Simulation summary

crystal & space group & method & result \\
\hline
tetragonal Zn₂OS & I4̄2d & r²SCAN & highest phonon frequency 508 cm-1; highest longitudinal phonon frequency at gamma 508 cm-1; mean phonon frequency 261 cm-1; Debye temperature of the mean phonon frequency 500 K; widest phonon gap 74 cm-1; zero point energy 48.5 meV/atom \\
CaAl2Se4 & Cccm & r2SCAN+rVV10 & highest phonon frequency 452 cm-1; mean phonon frequency 190 cm-1; Debye temperature of the mean phonon frequency 365 K; widest phonon gap 76 cm-1; zero point energy 35.4 meV/atom; isochoric specific heat at 298 K 0.389 J/(g K) \\
orthorhombic HoNiC₂ & Amm2 & r²SCAN & highest phonon frequency 1362 cm-1; mean phonon frequency 390 cm-1; Debye temperature of the mean phonon frequency 749 K; widest phonon gap 642 cm-1; zero point energy 72.6 meV/atom; isochoric specific heat at 298 K 0.302 J/(g K) \\
Ti6Si2B & P-62m & r²SCAN & highest phonon frequency 639 cm-1; mean phonon frequency 287 cm-1; Debye temperature of the mean phonon frequency 551 K; widest phonon gap 134 cm-1; zero point energy 53.4 meV/atom; isochoric specific heat at 298 K 0.535 J/(g K) \\